First-principles data

Crystal; Space group; Case; expt.; Functional; Remark; Result
Sc2AlN3; P2/m; -; -; DFT (PBE); -; bulk modulus 206 GPa
Ge3SeS5; C2; -; -; GLLB-SC; doubtful; directionally averaged hole effective mass (harmonic mean) 2.586 m_e
HfPt3Se4Te4; P3m1; sheet, 1 layer; -; r2SCAN+D3(BJ); -; formation energy -0.46 eV atom⁻¹
PbSnSTe; R3m; neutral vacant tellurium site, periodic cell with 28 atoms; -; DFT (PBEsol); -; "average outward relaxation of the first-neighbor shell around the defect -0.150 Å; largest host-atom relaxation distance 0.472 Å"
IrRhPd2; C2/m; (010) surface, 6.8 Å film; -; PET-OMAD-S (machine-learned potential); -; specific surface energy 2.31 J/m²
r-BN; R3m; 2D form, 1 ML; -; DFT (PBEsol); -; directionally averaged hole effective mass (harmonic mean) 0.626 m_e
MnGa; -; (110)-oriented film, thickness ≈ 9 Å, indexed as {100} in the underlying cubic cell; -; DFT-LDA; -; magnetic moment 1.14 Bohr magnetons per atom
LaScTe; -; (100)-oriented film, about 9 Å thick, orientation given in the ordered crystal's axes, with tantalum in place of the outermost scandium; -; DFT (PBE); -; work function 3.00 eV
GeSe2(0 1 0) surface; Fdd2; 10.1 Å thick; -; PW91; doubtful: it includes the strain energy of another functional's geometry; specific surface energy 0.20 J/m²
hcp Cd; P63/mmc; (0001) surface, 13.2 Å film; Cd (phase not stated): mean surface energy 0.67 J/m² (573 K); DFT (PBEsol); -; specific surface energy 0.52 J/m²
Fe2PtNi(1 1 0) surface; Pmmm; 8.5 Å thick; -; DFT (PBEsol); -; "average nearest-neighbor distance 2.471 Å; z_max − z_min of the slab's atomic positions 6.393 Å; smallest interatomic separation 2.422 Å"
ScCu2N2I; P-6m2; neutral vacant copper site, periodic cell with 24 atoms; -; DFT (PBEsol); -; electronic DOS in a window of about ±0.4 eV centered on the Fermi energy 0.704 states/eV per atom